Computed values

| Formula | Space group | System | Theory | Remark | Result |
|---|---|---|---|---|---|
| Pb4SnSe2Te3 | R3m | -1.5% biaxial strain in the (0001) plane | HSE06 | - | volume 31.4 Å³/atom |
| tetragonal ScAl₅N₆ | P4̄m2, #115 | +0.8% isotropic strain within the (110) plane | r2SCAN | without LO-TO splitting | highest zone-center phonon 853 cm-1 |
| orthorhombic magnesium niobate | Amm2, #38 | - | r2SCAN | doubtful | hole mass (harmonic mean over directions) 2.521 m_e |
| yavapaiite-type BaGeP2O8 | C2/m | - | HSE06 | - | density 4.210 g/cm³; mean distance to the nearest neighbour 1.655 Å; lattice constant a 8.053 Å; lattice constant b 5.072 Å; lattice constant c 7.746 Å; β of the conventional cell 94.39 ° |
| V2Rh2ZnIn | P4mm | - | r²SCAN+D3(BJ)-ATM | - | volume 14.9 Å³/atom |
| SrPbTeO6 | P312 | +1.5% shear strain between [0001] and [11-20] | PBEsol | - | lowest optical phonon at the zone centre (negative if imaginary) 85.81 cm⁻¹; mean electronic relative permittivity 3.973; long-wavelength refractive index (mean over directions) 1.993 |
| Cu2TlAlSeS3 | P1 | - | r2SCAN | - | density 5.268 g/cm³; mean distance to the nearest neighbour 2.335 Å; lattice constant a 5.519 Å; lattice constant b 5.521 Å; lattice constant c 6.743 Å; mean distance from Se to its 4 nearest neighbours 2.491 Å |
| Hf2PtS5Se | P3m1 | +2% uniaxial strain along [1-100], other dimensions held | r²SCAN+D3(BJ)-ATM | - | calculated smallest direct gap 1.573 eV |
| Mg4SSeTe2 | P3m1 | - | PBEsol | - | lowest optical phonon at the zone centre (negative if imaginary) 28.21 cm⁻¹; mean electronic relative permittivity 5.173; long-wavelength refractive index (mean over directions) 2.274 |
| MgSc3FeCo | I4/mmm | - | PET-OMat-S (machine-learned potential) | - | shear modulus (Hill average) 38.55 GPa; Young's modulus (Hill average) 97.78 GPa; highest zone-centre vibration of the computed cell 301.5 cm⁻¹; energy of mixing from MgSc3Co2 and MgSc3Fe2 in the P4/mmm structure -9.456 meV/atom; Poisson's ratio (Hill average) 0.268; longitudinal speed of sound in a polycrystal 5.375 km/s |
| tetragonal K₂GeCl₆ | I4/m, #87 | - | evGW@r²SCAN | - | calculated band gap 5.68 eV |
| Ta5Nb | P4/mmm | - | HSE06 | without LO-TO splitting | highest zone-center phonon 190 cm-1 |